Calculated properties

compound & symmetry & system & functional & result \\
\hline
monoclinic GeN$_{4}$Si$_{2}$ & P2$_{1}$/m, No. 11 & biaxial ε$_{∥}$ = +1.6%, (001) plane & GFN1-xTB (tight binding) & directionally averaged hole effective mass (harmonic mean) 2.028 mₑ; E$_{strain}$ 5.540 meV atom⁻¹; average in-plane stress (σ$_{xx}$ + σ$_{yy}$)/2 (tensile > 0) 4.666 GPa \\
cubic AlFeLa$_{2}$O$_{6}$ & Fm$\bar{3}$m, No. 225 & pressure: 2.5 GPa & r2SCAN+rVV10 & calculated bandgap energy 1.42 eV \\